DFT results

According to r2SCAN+rVV10, the reaction Mo(CO)6 → Mo(CO)5* + CO at a full inhibitor layer of butanoic acid (bound by nPrCOOH + NH2* → C4H7O2* + NH3; 4.3 per nm²) on amorphous Si3N4 with 4.3 NH2 and 4.3 NH per nm² (1.16 nm² cell) (remark: one patch of a glass that a learned potential made; the slab has a lower form) has a reacting Mo-N distance at the transition state of 2.83 Å and a reacting Mo-C distance at the transition state of 3.17 Å.